* Mo-Ni-Al compound MoNiAl10 (space group R-3), Co(Ni) defect, 1 in every 4 substituted: BEEF-vdW density of states within about 0.4 eV of the Fermi level 0.495 states/eV per atom
* barium niobium oxide (BaNb5O8) (space group P4/m): HSE12s density of states within about 0.4 eV of the Fermi level 0.132 states/eV per atom
* V-Co-Os compound V4CoOs3 (space group Im-3m): HSE06 magnetic moment 0.56 μB/atom
* Sc-Zr-Ir compound Sc2ZrIr9 (space group P4/mmm), V(Ir)^{0} defect (site 3 of 4), 24-atom supercell, elemental reference states: r²SCAN+D3(BJ)+SOC (remark: doubtful: it includes the strain energy of another functional's geometry) formation energy 2.75 eV
* Nb-Ru-Al compound Nb2Ru3Al (space group P4/mmm): HSE06 computed band gap 0.00 eV
* Mn-Ga-Al compound MnGaAl (space group P42/mmc): PBEsol density of states within about 0.4 eV of the Fermi level 0.567 states/eV per atom, spin polarisation near the Fermi level 3.20 %, largest spin moment on one atom 1.350 μB
* MgZr2Pt, (110) film, about 12 Å thick, with Cd for the outermost Mg: HSE06 density of states within about 0.2 eV of the Fermi level 0.502 states/eV per atom
* Sc-Au-In compound Sc4Au3In (space group R-3m), Sc(Au)^{0} defect (8-fold site), 32-atom supercell, elemental reference states: r2SCAN formation energy 2.42 eV